Calculated properties

Crystal & Symmetry & System & Functional & Remark & Result \\
\hline
hexagonal La2O3 & P-3m1 & Re on La's site & DD-RSH-CAM & - & zero-phonon line (ZPL) for electron capture at q = +3 3.18 eV; reorganisation energy λ for electron capture by a centre of charge +3 1.52 eV; average phonon energy for electron capture in charge state +3 80 meV; Huang–Rhys factor (lower bound) for electron capture in the +3 charge state 18.9; classical ΔE$_b$ for nonradiative electron capture at charge +3 0.46 eV; photoluminescence peak energy for radiative recombination of a conduction-band electron with the defect in charge state +3 1.67 eV \\
trigonal YOF & - & Ru at an interstitial site ($\mathrm{Ru_{i}}$) & r2SCAN with HSE06 band edges & a lower state may be missing & ZPL energy for hole capture by the +1 charge state 3.94 eV; lattice reorganization energy λ (h⁺ capture, initial q = +1) 1.47 eV; mean phonon energy ħω for hole capture at q = +1 54 meV; lower bound to the Huang-Rhys S factor for hole capture at a centre in charge state +1 27.3; classical barrier ΔE$_b$ for non-radiative hole capture in the +1 charge state 1.04 eV; emission FWHM at 300 K for hole capture in charge state +1 0.75 eV \\
GaAl$_7$N$_8$ & Cm & Fe atom occupying an Al lattice site ($\mathrm{Fe_{Al}}$), an ordered alloy, on the 2a site with 4 N neighbours at a mean 1.90 Å & r2SCAN with HSE06 band edges & this method missed its lab check on levels & ZPL energy for hole capture by the -1 charge state 3.62 eV; lattice reorganization energy λ (h⁺ capture, initial q = -1) 0.60 eV; mean phonon energy ħω for hole capture at q = -1 83 meV; lower bound to the Huang-Rhys S factor for hole capture at a centre in charge state -1 7.2; classical barrier ΔE$_b$ for non-radiative hole capture in the -1 charge state 3.80 eV; emission FWHM at 300 K for hole capture in charge state -1 0.55 eV \\
Si$_2$ON$_2$ & Cmc2$_1$ & S atom occupying a N lattice site ($\mathrm{S_{N}}$) & r2SCAN with HSE06 band edges & this method missed its lab check on levels & ZPL energy for hole capture by the -1 charge state 4.19 eV; lattice reorganization energy λ (h⁺ capture, initial q = -1) 2.00 eV; emission FWHM at 300 K for hole capture in charge state -1 0.86 eV \\
2H-MoTe2 & P63/mmc & As on Mo's site & DD-RSH-CAM & this method missed its lab check on levels & ZPL energy for hole capture by the -1 charge state 0.64 eV; lattice reorganization energy λ (h⁺ capture, initial q = -1) 0.08 eV; PL band maximum ħω_max for radiative capture of a VBM hole in charge state -1 0.56 eV; emission FWHM at 300 K for hole capture in charge state -1 0.15 eV \\
4H-SiC & - & vanadium atom occupying a Si lattice site, on the 2a site with 4 C neighbours at a mean 1.88 Å & DD-RSH-CAM & this method missed its lab check on levels & ZPL energy for hole capture by the -1 charge state 1.79 eV; lattice reorganization energy λ (h⁺ capture, initial q = -1) 0.42 eV; mean phonon energy ħω for hole capture at q = -1 92 meV; lower bound to the Huang-Rhys S factor for hole capture at a centre in charge state -1 4.5; classical barrier ΔE$_b$ for non-radiative hole capture in the -1 charge state 1.13 eV; PL band maximum ħω_max for radiative capture of a VBM hole in charge state -1 1.37 eV \\
polar orthorhombic ZrO$_2$ & - & Pd at an interstitial site ($\mathrm{Pd_{i}}$) & HSE06 hybrid DFT & a lower state may be missing; this method missed its lab check on levels & ZPL energy for hole capture by the 0 charge state 2.96 eV; lattice reorganization energy λ (h⁺ capture, initial q = 0) 1.66 eV; mean phonon energy ħω for hole capture at q = 0 43 meV; lower bound to the Huang-Rhys S factor for hole capture at a centre in charge state 0 38.9; classical barrier ΔE$_b$ for non-radiative hole capture in the 0 charge state 0.25 eV; PL band maximum ħω_max for radiative capture of a VBM hole in charge state 0 1.30 eV \\
ScAl$_7$N$_8$ & Cm & Ti atom occupying a Sc lattice site ($\mathrm{Ti_{Sc}}$), an ordered alloy & DD-RSH-CAM & this method missed its lab check on levels & ZPL energy for hole capture by the 0 charge state 4.16 eV; lattice reorganization energy λ (h⁺ capture, initial q = 0) 0.97 eV; mean phonon energy ħω for hole capture at q = 0 89 meV; lower bound to the Huang-Rhys S factor for hole capture at a centre in charge state 0 10.9; classical barrier ΔE$_b$ for non-radiative hole capture in the 0 charge state 2.64 eV; PL band maximum ħω_max for radiative capture of a VBM hole in charge state 0 3.19 eV \\
HfZrO$_4$ & Cmmm & W at an interstitial site ($\mathrm{W_{i}}$) & r2SCAN with HSE06 band edges & a lower state may be missing; an unsure finite-size correction & ZPL energy for hole capture by the +3 charge state 2.80 eV; lattice reorganization energy λ (h⁺ capture, initial q = +3) 1.01 eV; mean phonon energy ħω for hole capture at q = +3 64 meV; lower bound to the Huang-Rhys S factor for hole capture at a centre in charge state +3 15.7; classical barrier ΔE$_b$ for non-radiative hole capture in the +3 charge state 0.79 eV; emission FWHM at 300 K for hole capture in charge state +3 0.65 eV \\
MgAl$_2$O$_4$ spinel & - & N at an interstitial site ($\mathrm{N_{i}}$) & HSE06 hybrid DFT & a lower state may be missing; this method missed its lab check on levels & ZPL energy for hole capture by the -1 charge state 3.76 eV; lattice reorganization energy λ (h⁺ capture, initial q = -1) 1.75 eV; mean phonon energy ħω for hole capture at q = -1 86 meV; lower bound to the Huang-Rhys S factor for hole capture at a centre in charge state -1 20.2; classical barrier ΔE$_b$ for non-radiative hole capture in the -1 charge state 0.58 eV; PL band maximum ħω_max for radiative capture of a VBM hole in charge state -1 2.01 eV \\
AlN & - & Mo atom occupying an Al lattice site ($\mathrm{Mo_{Al}}$) & r2SCAN with HSE06 band edges & - & zero-phonon line (ZPL) for electron capture at q = +2 3.80 eV; reorganisation energy λ for electron capture by a centre of charge +2 0.76 eV; average phonon energy for electron capture in charge state +2 96 meV; Huang–Rhys factor (lower bound) for electron capture in the +2 charge state 7.9; classical ΔE$_b$ for nonradiative electron capture at charge +2 3.02 eV; 300 K emission peak width (FWHM) for capture of a CBM electron by the +2 charge state 0.65 eV \\
h-BN & P6$_3$/mmc & Pt atom occupying a B lattice site ($\mathrm{Pt_{B}}$) & DD-RSH-CAM & - & ZPL energy for hole capture by the -1 charge state 3.72 eV; lattice reorganization energy λ (h⁺ capture, initial q = -1) 0.51 eV; mean phonon energy ħω for hole capture at q = -1 111 meV; lower bound to the Huang-Rhys S factor for hole capture at a centre in charge state -1 4.6; classical barrier ΔE$_b$ for non-radiative hole capture in the -1 charge state 4.99 eV; PL band maximum ħω_max for radiative capture of a VBM hole in charge state -1 3.20 eV \\
HfO2 & Pca21 & interstitial C & r2SCAN with HSE06 band edges & a lower state may be missing; a charge may not be stable & ZPL energy for hole capture by the +1 charge state 3.08 eV; lattice reorganization energy λ (h⁺ capture, initial q = +1) 1.49 eV; mean phonon energy ħω for hole capture at q = +1 79 meV; lower bound to the Huang-Rhys S factor for hole capture at a centre in charge state +1 18.9; classical barrier ΔE$_b$ for non-radiative hole capture in the +1 charge state 0.42 eV; emission FWHM at 300 K for hole capture in charge state +1 0.84 eV \\
GeSi3 & P-4m2 & S on Ge's site, an ordered alloy & r2SCAN with HSE06 band edges & this method missed its lab check on levels & zero-phonon line (ZPL) for electron capture at q = +2 0.56 eV; reorganisation energy λ for electron capture by a centre of charge +2 0.06 eV; 300 K emission peak width (FWHM) for capture of a CBM electron by the +2 charge state 0.13 eV \\
B$_4$C & Cm & P at an interstitial site ($\mathrm{P_{i}}$) & r2SCAN with HSE06 band edges & a lower state may be missing & ZPL energy for hole capture by the -1 charge state 2.08 eV; lattice reorganization energy λ (h⁺ capture, initial q = -1) 0.19 eV; mean phonon energy ħω for hole capture at q = -1 104 meV; lower bound to the Huang-Rhys S factor for hole capture at a centre in charge state -1 1.9; classical barrier ΔE$_b$ for non-radiative hole capture in the -1 charge state 4.60 eV; emission FWHM at 300 K for hole capture in charge state -1 0.34 eV \\
ferroelectric LiNbO$_3$ & - & Mo atom occupying a Nb lattice site ($\mathrm{Mo_{Nb}}$) & r2SCAN with HSE06 band edges & a charge may not be stable & ZPL energy for hole capture by the 0 charge state 3.73 eV; lattice reorganization energy λ (h⁺ capture, initial q = 0) 1.00 eV; mean phonon energy ħω for hole capture at q = 0 80 meV; lower bound to the Huang-Rhys S factor for hole capture at a centre in charge state 0 12.4; classical barrier ΔE$_b$ for non-radiative hole capture in the 0 charge state 1.87 eV; emission FWHM at 300 K for hole capture in charge state 0 0.70 eV \\